DFT results

CsIn(HPO4)2 [P-1]; r2SCAN+SOC; valence spin splitting 0.00 meV; valence spin splitting coefficient α 0.00 eV Å; conduction spin splitting 0.00 meV; conduction spin splitting coefficient α 0.00 eV Å
Rb2PbBr3Cl [Immm, No. 71]; r2SCAN+SOC; valence spin splitting 0.00 meV; valence spin splitting coefficient α 0.00 eV Å; conduction spin splitting 0.00 meV; conduction spin splitting coefficient α 0.00 eV Å
C2H3N3O4SZn [P-1, No. 2]; r2SCAN+SOC; valence spin splitting 0.00 meV; valence spin splitting coefficient α 0.00 eV Å; conduction spin splitting 0.00 meV; conduction spin splitting coefficient α 0.00 eV Å
C4H12Cl4S2Zr [Cc, No. 9]; r2SCAN+SOC; valence spin splitting 1 meV; conduction spin splitting 16 meV
C16H24Cl2N2O4 [P-1, No. 2]; r2SCAN+SOC; valence spin splitting 0.00 meV; valence spin splitting coefficient α 0.00 eV Å; conduction spin splitting 0.00 meV; conduction spin splitting coefficient α 0.00 eV Å
Cd2V2O7 [C2/m]; r2SCAN+SOC; valence spin splitting 0.00 meV; valence spin splitting coefficient α 0.00 eV Å; conduction spin splitting 0.00 meV; conduction spin splitting coefficient α 0.00 eV Å
KMgInBr6 [P-31c, No. 163]; r2SCAN+SOC; valence spin splitting 0.00 meV; valence spin splitting coefficient α 0.00 eV Å; conduction spin splitting 0.00 meV; conduction spin splitting coefficient α 0.00 eV Å
CsTlSeO4 [I-4, No. 82]; r2SCAN+SOC; valence spin splitting 8 meV; conduction spin splitting 450 meV
Cs2CaI3Br [Immm, No. 71]; r2SCAN+SOC; valence spin splitting 0.00 meV; valence spin splitting coefficient α 0.00 eV Å; conduction spin splitting 0.00 meV; conduction spin splitting coefficient α 0.00 eV Å
TlScSb2O8 [Cmmm, No. 65]; r2SCAN+SOC; valence spin splitting 0.00 meV; valence spin splitting coefficient α 0.00 eV Å; conduction spin splitting 0.00 meV; conduction spin splitting coefficient α 0.00 eV Å
CdZnO2 [Pmn21, No. 31]; r2SCAN+SOC; valence spin splitting 8 meV; valence spin splitting coefficient α 0.20 eV Å; conduction spin splitting 0.00 meV; conduction spin splitting coefficient α 0.08 eV Å
C12H10O4PbS2 [C2/c, No. 15]; r2SCAN+SOC; valence spin splitting 0.00 meV; valence spin splitting coefficient α 0.00 eV Å; conduction spin splitting 0.00 meV; conduction spin splitting coefficient α 0.00 eV Å
KV3O6(SeO3)2 [P63, No. 173]; r2SCAN+SOC; valence spin splitting 0.00 meV; conduction spin splitting 0.00 meV
H2SO4 [P21/c]; r2SCAN+SOC; valence spin splitting 0.00 meV; valence spin splitting coefficient α 0.00 eV Å; conduction spin splitting 0.00 meV; conduction spin splitting coefficient α 0.00 eV Å
C5H5Cl2N3 [Iba2]; r2SCAN+SOC; valence spin splitting 0.00 meV; conduction spin splitting 0.00 meV
C6H4ClNO3 [P21/c, No. 14]; r2SCAN+SOC; valence spin splitting 0.00 meV; valence spin splitting coefficient α 0.00 eV Å; conduction spin splitting 0.00 meV; conduction spin splitting coefficient α 0.00 eV Å
C6H18N4O6 [P21/c]; r2SCAN+SOC; valence spin splitting 0.00 meV; valence spin splitting coefficient α 0.00 eV Å; conduction spin splitting 0.00 meV; conduction spin splitting coefficient α 0.00 eV Å
ClO2 [Pbca, No. 61]; r2SCAN+SOC; valence spin splitting 0.00 meV; valence spin splitting coefficient α 0.00 eV Å; conduction spin splitting 0.00 meV; conduction spin splitting coefficient α 0.00 eV Å
Ba2Cd(BO3)2 [C2/m]; r2SCAN+SOC; valence spin splitting 0.00 meV; valence spin splitting coefficient α 0.00 eV Å; conduction spin splitting 0.00 meV; conduction spin splitting coefficient α 0.00 eV Å
C18H13FO2 [P21, No. 4]; r2SCAN+SOC; valence spin splitting 0.00 meV; conduction spin splitting 0.00 meV
NaYSn2Br8 [P2/m]; r2SCAN+SOC; valence spin splitting 0.00 meV; valence spin splitting coefficient α 0.00 eV Å; conduction spin splitting 0.00 meV; conduction spin splitting coefficient α 0.00 eV Å
WO2F2 [Cc, No. 9]; r2SCAN+SOC; valence spin splitting 0.00 meV; conduction spin splitting 140 meV
Tl2S [R3, No. 146]; r2SCAN+SOC; valence spin splitting 0.00 meV; conduction spin splitting 30 meV
NpO3F2 [C2/m]; r2SCAN+SOC; valence spin splitting 0.00 meV; valence spin splitting coefficient α 0.00 eV Å; conduction spin splitting 0.00 meV; conduction spin splitting coefficient α 0.00 eV Å